crystal, case, method, remark, per-atom energy with the bulk metal as zero [eV], "average binding energy per atom of the supported cluster, free-atom reference (positive = bound) [eV]"
Ru_3/IrO2(110) (clean surface), "most stable cluster geometry obtained, surface reaction not included", r2SCAN+rVV10, this method missed its lab check; the thin slab distorts, 1.59, 5.08